According to DFT-r2SCAN, W substituting for Ge in thortveitite-type Sc2Ge2O7 [C2/m] (1 in 6) (remark: doubtful: two programs disagree under PBEsol) has a largest spin moment on one atom of 0.886 μB.
At the PBEsol+DMFT level, a substitutional Ga impurity at the Co site (Ga<sub>Co</sub>) (next to 12 Co) in Co<sub>7</sub>Al [Fm-3m, No. 225] (1 in 28) shows a largest lasting moment of a d shell in the paramagnet of 0.706 μB and a largest instantaneous moment of a d shell of 1.622 μB.
At the DFT-PBEsol level, a substitutional Ru impurity at the Rh site (Ru<sub>Rh</sub>) in Sc<sub>3</sub>Rh<sub>2</sub>In<sub>3</sub> [P-62m, No. 189] (1 in 6) shows a density of states within about 0.4 eV of the Fermi level of 0.636 states/eV per atom.
At the r²SCAN+SOC level, Pt<sub>3</sub>Pd<sub>4</sub>Au [C2/m, No. 12] shows a density of states within about 0.4 eV of the Fermi level of 1.323 states/eV per atom.
At the DFT-r2SCAN level, a neutral Ti-site vacancy (V<sub>Ti</sub>) (next to 5 Al, 7 Cu and 4 Ti) in TiCuAl [Amm2, No. 38] (36-atom cell, from the pure elements) shows a formation energy of 2.83 eV.
According to DFT-HSE06, a substitutional Hf impurity at the Sc site (Hf<sub>Sc</sub>) in LaScTiIr<sub>2</sub> [I-4m2, No. 119] (1 in 5) has a substitution energy of 0.05 eV.
At the optB88-vdW level, the (0001) surface plane of Mg<sub>4</sub>Zn<sub>3</sub> [P6<sub>3</sub>/m, No. 176] (6.9 Å film) (remark: doubtful: it includes the strain energy of another functional's geometry) shows a surface energy of 0.86 J/m2.
At the DFT-HSE06 level, Mo substituting for Ge in α-quartz GeO2 [P3121] (1 in 9) (remark: doubtful: differences from other cells or methods may come from unequal k-meshes, smearings or other settings) shows a largest spin moment on one atom of 1.129 μB.
At the r²SCAN+rVV10 level, the (11-20) surface plane of KIrF<sub>6</sub> [R-3m, No. 166] (7.6 Å film) shows an electron affinity of 7.01 eV.
At the HSE12s level, the (100) surface plane of Co<sub>4</sub>PtNi<sub>8</sub> [C2/m, No. 12] (7.8 Å film) (remark: doubtful: it includes the strain energy of another functional's geometry) shows a surface energy of 0.99 J/m2.
At the r²SCAN+rVV10 level, In(Ge) in stannite-type ZnCu₂GeS₄ (1 of 5 replaced) shows a substitution energy of -0.47 eV.
According to DFT-PBEsol, a substitutional F impurity at the O site (F<sub>O</sub>) (site 1 of 2) in Na<sub>5</sub>InO<sub>4</sub> [Pmmn, No. 59] (1 in 16) has a calculated widest gap near the Fermi level of 1.595 eV and a calculated gap between filled and empty levels of 0.000 eV.
At the DFT-HSE06 level, a neutral Ag-on-Cu antisite defect (Ag<sub>Cu</sub>) (site 1 of 3) in CaAg<sub>2</sub>Cu<sub>9</sub> [C2/m, No. 12] (36-atom cell, from the pure elements) (remark: doubtful: it includes the strain energy of another functional's geometry) shows a formation energy of 0.56 eV.
According to DFT-PBEsol, a neutral Ta vacancy (14-fold site) in Ta4Ni3 [Cmmm] (28-atom cell, Ni-rich) has a formation energy of 1.73 eV.
According to HISS, ordered In<sub>0.2</sub>Al<sub>0.8</sub>As<sub>0.4</sub>Sb<sub>0.6</sub> [Cm, No. 8] has a calculated widest gap near the Fermi level of 1.731 eV and a calculated gap between filled and empty levels of 1.731 eV.
According to DFT-PBEsol, ordered Al<sub>0.375</sub>Ga<sub>0.625</sub>P<sub>0.25</sub>Sb<sub>0.75</sub> [Pm, No. 6] has a formation energy of -0.14 eV/atom.
At the DFT-r2SCAN level, the (100) surface plane of TiNbCN [C2/m, No. 12] (8.7 Å film) shows a mean distance to the nearest neighbour of 2.081 Å, a distance between the film's outermost nuclei of 6.768 Å and a shortest distance between two atoms of 1.945 Å.
According to DFT-r2SCAN, Cd4PbSn3S8 [Pmm2] (remark: doubtful: the gap is so narrow that the bands may be inverted) has a hole mass (harmonic mean over directions) of 0.286 m_e.
According to vdW-DF-C09, a neutral Zr-on-Sb antisite defect (Zr<sub>Sb</sub>) in Zr<sub>6</sub>GeSb<sub>2</sub> [P31m, No. 157] (27-atom cell) has a density of states within about 0.4 eV of the Fermi level of 0.754 states/eV per atom.
At the DFT-r2SCAN level, V<sub>2</sub>PdAg [C2/m, No. 12] shows an elastic Debye temperature of 398.1 K.
At the DFT-PBEsol level, the (001) surface plane of MoPt<sub>2</sub> [Immm, No. 71] (4.1 Å film) shows a surface energy of 2.83 J/m2.
At the TASK level, NbWS3Se [Pm] shows a density of states within about 0.4 eV of the Fermi level of 0.364 states/eV per atom.
According to DFT-r2SCAN, a substitutional Cu impurity at the Pd site (Cu<sub>Pd</sub>) in LuPd<sub>2</sub>Si<sub>2</sub> [I4/mmm, No. 139] (1 in 10) has a lattice constant a of 4.053 Å, a lattice constant c of 9.965 Å, a mean distance from the doped site to its 4 nearest neighbours of 2.408 Å and a change in volume per atom of -0.905 %.
According to DFT-r2SCAN, a (001) film of V4Pd5 (about 7 Å thick, with Ni for the outermost Pd) (remark: doubtful: the cells may be in different spin or electronic states, so their differences needn't come from the stated change) has a work function of 4.31 eV.